{"formula": "sillimanite (Al2SiO5)", "sg": "Pnma", "case": "N on O's site, site 8d at 0.22 0.01 0.87", "xc": "r2SCAN with HSE06 band edges", "remark": "further charges may be stable", "number of unpaired electrons (q = 0)": 1, "number of unpaired electrons (q = -1)": 0.00}
{"formula": "Hf2MnZn", "sg": "P4/mmm", "case": "(001) surface, ending in Hf over Mn and, on the other side, ending in Zn over Hf", "xc": "DFT (r2SCAN)", "average surface energy [J m-2]": 1.79, "half the trace of the mean surface stress tensor (tensile positive) [N/m]": 3.6}
{"formula": "cubic Mg3ZnTe4", "sg": "P-43m", "case": "Te vacancy (V_Te)", "xc": "r2SCAN+rVV10 with HSE06 band edges", "E(2+/0) - E_VBM [eV]": 1.38, "E_CBM - E(2+/0) [eV]": 1.44, "E(0/-) - E_VBM [eV]": 2.39, "E_CBM - E(0/-) [eV]": 0.43, "E(-/2-) - E_VBM [eV]": 2.63, "E_CBM - E(-/2-) [eV]": 0.19}
{"formula": "sinoite (disilicon dinitride oxide)", "case": "B substitutional on Si complexed with a P substitutional on Si (B_Si–P_Si)", "xc": "hybrid DFT (HSE06)", "remark": "some electrons of B_Si–P_Si(-4) may be the host's own; B_Si–P_Si(-4) may not be converged; the host may rearrange around B_Si–P_Si(-4)", "magnetic moment (q = -4) [Bohr magnetons]": 0}
{"formula": "orthorhombic lanthanum aluminate", "sg": "Cmcm", "case": "Al vacancy (V_Al), 4c site (0, 0.41, 0.25), most favorable growth conditions for this defect", "xc": "r2SCAN with HSE06 band edges", "energy of formation for net charge +3 with the electron chemical potential at the VBM [eV]": 0.73, "energy of formation for net charge +2 with the electron chemical potential at the VBM [eV]": 1.62, "energy of formation for net charge +1 with the electron chemical potential at the VBM [eV]": 2.99, "energy of formation for net charge 0 with the electron chemical potential at the VBM [eV]": 5.20, "energy of formation for net charge -1 with the electron chemical potential at the VBM [eV]": 7.17, "energy of formation for net charge -2 with the electron chemical potential at the VBM [eV]": 8.86}
{"formula": "tetragonal SiS2", "sg": "I-42d", "case": "interstitial S, in the growth that favours it most", "xc": "r2SCAN with HSE06 band edges", "formation energy (EF = Eg/2) [eV]": 1.36}
{"formula": "monoclinic InSb2S4Cl", "sg": "C2/m", "case": "antisite S on the Cl sublattice (S_Cl)", "xc": "r2SCAN+rVV10 with HSE06 band edges", "E(0/-) - E_VBM [eV]": 0.01, "E_CBM - E(0/-) [eV]": 2.19}
{"formula": "Y3Al5O12", "sg": "Ia-3d", "case": "Br migration by the interstitial mechanism, garnet, charge +1", "xc": "DFT (r2SCAN)", "migration barrier for 3D diffusion [eV]": 1.01}